Simulation summary

- Ba6Hf3TaMoTcO18 [P4mm]: HSE06 calculated band gap 1.03 eV